Simulation summary

RbCu4S3 in Cmcm, No. 63 by r2SCAN+rVV10 -> highest plasma frequency 3.52 eV, ratio of the highest to the middle plasma frequency 3.1
KNi2CoO6 in Cmcm, No. 63 by r2SCAN+U -> volume 12.8 Å³ per atom
Ra2PtAu in Amm2 by anisotropic Eliashberg theory in PBEsol -> superconducting temperature by anisotropic Eliashberg theory 0.0 K
Na2TaSbO6 in P21/c by r2SCAN meta-GGA -> formation energy -2.33 eV per atom